Calculated properties

a-InGaZnO4 at a low density of 4.75 g/cm³, O atom (of a hydroxyl; neighbours Zn at 1.90 Å (which has 4 O), In at 2.42 Å (5 O); H at 0.965 Å; 0.97 Å from the defect) at interstitial H (charge -1; as a hydroxyl; nearest metals Zn at 2.5 Å, In at 2.9 Å, Ga at 3.3 Å, Ga at 3.4 Å and Zn at 3.6 Å) by LAK on r2SCAN geometries (remark: such values missed their lab check; a learned potential made the glass; it may ionize in a larger cell; metals trap two of the electrons, and in HSE06 such forms are almost never as stable as charge +1) => ¹⁷O quadrupolar coupling constant C_Q -7.19 MHz, electric-field-gradient (EFG) asymmetry η 0.60